Compound & Space group & Case & Method & Remark & Result \\
\hline
AuCu$_{5}$ & - & film, in (001) orientation,, film thickness ~13 Å, {111}-oriented with respect to the parent cubic axes & DFT (PBE) & - & density of states within about 0.2 eV of the Fermi level 0.308 states/eV per atom \\
NbCo2Al & P4/mmm & (110) surface, 7.9 Å film & PW91 & - & density of states within about 0.2 eV of the Fermi level 1.109 states/eV per atom \\
Pt$_{2}$NiTe$_{3}$ & - & film, in (100) orientation,, thickness: approx. 8 Å, indexing: ordered cell, substitution: Se for outermost Te & WC & - & density of states within about 0.2 eV of the Fermi level 0.448 states/eV per atom \\
(110) Heusler TiFe$_{2}$Sn surface & Fm-3m & 4.2 Å slab & DFT (LDA) & - & density of states within about 0.2 eV of the Fermi level 1.204 states/eV per atom; spin polarisation near the Fermi level -56.50 %; largest spin moment on one atom 1.063 μB \\
(110) MgAg$_{2}$La surface & Fm-3m & 10.1 Å slab & DFT (PBE) & - & density of states within about 0.2 eV of the Fermi level 0.790 states/eV per atom \\
HfVO4 & Cmmm & (010) surface, 13.2 Å film & DFT (PBEsol) & - & density of states within about 0.2 eV of the Fermi level 0.499 states/eV per atom; spin polarisation near the Fermi level 100 %; largest spin moment on one atom 1.132 μB \\
HfTaSe2Te2 & Pm & sheet, 2 layers & DFT (LDA) & - & density of states within about 0.2 eV of the Fermi level 0.498 states/eV per atom \\
(001) Ni$_{3}$Al$_{4}$ surface & C2/m & 9.0 Å slab & DFT (PBEsol) & - & density of states within about 0.2 eV of the Fermi level 0.551 states/eV per atom \\
(110) SrHfZn$_{2}$ surface & P4/mmm & 9.8 Å slab & DFT (PBE) & - & density of states within about 0.2 eV of the Fermi level 0.754 states/eV per atom \\
Y2PtZn & P4/mmm & (110) surface, 5.0 Å film & DFT (r2SCAN) & - & density of states within about 0.2 eV of the Fermi level 0.856 states/eV per atom \\
moncheite (platinum ditelluride) & - & (10-10) face, 7.0 Å slab & PBE+D3(BJ)-ATM & - & density of states within about 0.2 eV of the Fermi level 0.202 states/eV per atom \\
(100) Co$_{2}$ZrSi$_{2}$ surface & I4/mmm & 5.6 Å slab & vdW-DF2 & - & density of states within about 0.2 eV of the Fermi level 1.043 states/eV per atom \\
(11-20) CeTiS$_{2}$ surface & R-3m & 7.5 Å slab & DFT (PBEsol) & - & density of states within about 0.2 eV of the Fermi level 2.151 states/eV per atom \\
(010) ordered W$_{0.6}$Mo$_{0.4}$ surface & Fmmm & 6.7 Å slab & RPBE & - & density of states within about 0.2 eV of the Fermi level 0.937 states/eV per atom \\
(001) Nb$_{3}$Mo$_{4}$ surface & C2/m & 14.2 Å slab & r2SCAN+rVV10 & - & density of states within about 0.2 eV of the Fermi level 0.745 states/eV per atom \\
(11-20) LiRh surface & P-6m2 & 3.9 Å slab & DFT (PBE) & doubtful & density of states within about 0.2 eV of the Fermi level 1.234 states/eV per atom \\
(100) C54 titanium disilicide surface & - & 3.6 Å slab & optB88-vdW & - & density of states within about 0.2 eV of the Fermi level 0.679 states/eV per atom \\
(100) LaPt$_{2}$Si$_{2}$ surface & P4/nmm & 4.3 Å slab & DFT (PBE) & - & density of states within about 0.2 eV of the Fermi level 0.721 states/eV per atom \\
Cs2WCl6 & - & (110) film, about 7 Å thick & rev-vdW-DF2 & - & density of states within about 0.2 eV of the Fermi level 1.508 states/eV per atom \\
(11-20) Fe$_{5}$Ni surface & R-3m & 3.9 Å slab & DFT (PBE) & - & density of states within about 0.2 eV of the Fermi level 1.128 states/eV per atom; spin polarisation near the Fermi level -65.71 %; largest spin moment on one atom 2.873 μB \\
(010) V$_{2}$TaMoC$_{4}$ surface & C2/m & 7.5 Å slab & DFT (r2SCAN) & - & density of states within about 0.2 eV of the Fermi level 0.566 states/eV per atom \\
HfNbS$_{4}$ & P2/m & 2D sheet, layer number N = 1 & PBE+D3(BJ) & - & density of states within about 0.2 eV of the Fermi level 0.413 states/eV per atom \\
(110) TiHfCN surface & P4/mmm & 8.9 Å slab & DFT (PBE) & - & density of states within about 0.2 eV of the Fermi level 0.257 states/eV per atom \\
(100) Y$_{3}$Au$_{2}$ surface & P4/mbm & 4.0 Å slab & DFT (PBEsol) & - & density of states within about 0.2 eV of the Fermi level 1.120 states/eV per atom \\